Simulation summary

With DD-PBE0 on HSE06 geometries, we obtain for P at the Si position in beta-silicon nitride (charge 0, spin 1/2, about C1 symmetry, nucleus: N with 1 P at 1.67 Å and 2 Si at 1.74 to 1.76 Å, 1.67 Å from the atom with the most spin) (remark: this charge is never the stable one) an isotropic ¹⁴N hyperfine coupling a of 64.6 MHz, an axial ¹⁴N hyperfine coupling b (A∥ = a + 2b) of 3.35 MHz, a quadrupole coupling eQVzz/h of ¹⁴N of -2.50 MHz and a net spin on the atom (in its Voronoi cell) of 0.096 electrons.